DFT results

formula & space group & case & theory & result \\
\hline
La₅As₄S & I4/m, #87 & - & r²SCAN & magnetic moment 0.00 μB/atom \\
Ta₆CN & P-31c, #163 & (11-22) surface plane & r²SCAN & E_surf 2.62 J/m^2 \\
TaMn₃Pd₁₂ & P4/mmm, #123 & - & r²SCAN & formation energy per atom -0.41 eV atom⁻¹ \\
Al₂VO₅ & Cmcm, #63 & double counting: following, bands: r2scan, kelvin: 600, wavelength: 633 & r²SCAN+DMFT at 600 K with a U on the anions & R(633 nm) from DMFT 8 %; α_DMFT(λ = 633 nm) 0.8 per μm; optical absorption edge of the insulator at α = 5 μm⁻¹ from dynamical mean-field theory 4.2 eV; solar-weighted absorptance of the 200-nm-thick insulator film from dynamical mean-field theory 14 % \\
CaTi₂N₃ & Immm, #71 & - & r²SCAN & magnetic moment 0.00 μB/atom \\
Fe5Co4Ge & C2/m & - & r²SCAN+DMFT at 600 K with a fixed double counting, paramagnetic, from the conductivity under 0.5 eV & DMFT plasma frequency from the optical conductivity below 0.5 eV 4.27 eV \\
CsSn₆Te₈ & Immm, #71 & - & r²SCAN+rVV10 & volume per atom 33.8 A^3/atom \\
Nb₂SbO₆F & Imma, #74 & - & r²SCAN & density 4.97 g/cc; E_hull (compound itself excluded from the hull) 180 meV atom⁻¹; atomisation energy per atom 5.75 eV atom⁻¹ \\